Na2CrF4 (P21/c), (010) surface, 9.4 Å film by vdW-DF-C09 (remark: doubtful: it includes the strain energy of another functional's geometry) -> surface energy σ 0.6 J m⁻²
monoclinic La₂Si₂O₇ (C2/m, #12), (110) face, slab thickness = 17.0 Å by r2SCAN+D4 -> surface energy σ 1.0 J m⁻²
tetragonal Y-Pd-Cu compound Y₃PdCu₂ (P4/mmm, #123), (110) face, slab thickness = 9.7 Å by WC (remark: doubtful: it includes the strain energy of another functional's geometry) -> surface energy σ 1.2 J m⁻²
tetragonal YCuBC (P4/nmm, #129), (100) face, slab thickness = 8.9 Å by GGA-PBEsol -> surface energy σ 2.1 J m⁻²
orthorhombic Ir-Rh compound Ir₂Rh (Immm, #71), (001) face, slab thickness = 12.1 Å by GGA-PBEsol -> surface energy σ 3.6 J m⁻²
NaCl-type SnAs, (110) face, slab thickness = 8.1 Å by r2SCAN+rVV10 (remark: doubtful: it includes the strain energy of another functional's geometry) -> surface energy σ 0.7 J m⁻²
hexagonal U-Hg compound UHg₂ (P6/mmm, #191), (112̄0) face, slab thickness = 12.7 Å by MACE-MPA-0 (machine-learned potential) -> surface energy σ 0.7 J m⁻²
orthorhombic Ca-Ni-In compound CaNiIn₂ (Cmcm, #63), (001) face, slab thickness = 3.8 Å by HSE (remark: doubtful: it includes the strain energy of another functional's geometry) -> surface energy σ 1.1 J m⁻²
orthorhombic magnesium cadmium telluride (MgCdTe₂) (Pmc2₁, #26), (110) face, slab thickness = 7.9 Å by MACE-MPA-0+D3(BJ) (machine-learned potential) -> surface energy σ 0.3 J m⁻²
monoclinic Au-Ag-Zn compound Au₆Ag₂Zn₃ (C2/m, #12), (100) face, slab thickness = 9.2 Å by r2SCAN+D4+SOC -> surface energy σ 1.3 J m⁻²
tetragonal Cd₅S₄Se (I4̄, #82), (100) face, slab thickness = 9.3 Å by r2SCAN+rVV10 -> surface energy σ 0.9 J m⁻²
tetragonal Rh-Ag-In compound Rh₅AgIn₄ (P4/mmm, #123), (101) face, slab thickness = 12.5 Å by GGA-PBEsol -> surface energy σ 2.0 J m⁻²
orthorhombic La₅PAs₄ (Immm, #71), (100) face, slab thickness = 6.5 Å by HSE (remark: doubtful: it includes the strain energy of another functional's geometry) -> surface energy σ 1.3 J m⁻²
Ti2Pt2Pd (P4/mbm), (100) surface, 10.9 Å film by r2SCAN+SOC (remark: doubtful: it includes the strain energy of another functional's geometry) -> surface energy σ 2.3 J m⁻²
monoclinic titanium aluminum antimonide (Ti₄AlSb) (C2/m, #12), (110) face, slab thickness = 3.4 Å by r²SCAN -> surface energy σ 2.0 J m⁻²
monoclinic RuP₄, (010) face, slab thickness = 9.3 Å by HSEsol (remark: doubtful: it includes the strain energy of another functional's geometry) -> surface energy σ 2.2 J m⁻²
monoclinic lutetium tantalum oxide (LuTaO₄) (C2/m, #12), (110) face, slab thickness = 11.3 Å by GGA-PBEsol -> surface energy σ 0.7 J m⁻²
tetragonal Ba₂HfS₂Se₂ (I4/mmm, #139), (100) face, slab thickness = 9.8 Å by r²SCAN -> surface energy σ 0.5 J m⁻²
hexagonal V-Ni-Ga compound VNiGa (P6̄m2, #187), (112̄0) face, slab thickness = 10.1 Å by HSE03 (remark: doubtful: it includes the strain energy of another functional's geometry) -> surface energy σ 2.2 J m⁻²
V3SiC (Pnma), (001) surface, 11.1 Å film by GGA-PBEsol -> surface energy σ 3.0 J m⁻²
trigonal strontium nickel copper silicide (Sr₂NiCu₃Si₂) (P3m1, #156), (112̄0) face, slab thickness = 4.1 Å by GGA-PBEsol -> surface energy σ 1.2 J m⁻²
trigonal Rh-Co-Pt compound RhCo₃Pt₂ (P3̄m1, #164), (101̄0) face, slab thickness = 4.6 Å by SOGGA (remark: doubtful: it includes the strain energy of another functional's geometry) -> surface energy σ 2.5 J m⁻²
orthorhombic In₂PAs (Pmn2₁, #31), (100) face, slab thickness = 8.5 Å by r²SCAN -> surface energy σ 0.6 J m⁻²
tetragonal Ba-Bi compound Ba₂Bi (I4/mmm, #139), (100) face, slab thickness = 5.2 Å by WC (remark: doubtful: it includes the strain energy of another functional's geometry) -> surface energy σ 0.5 J m⁻²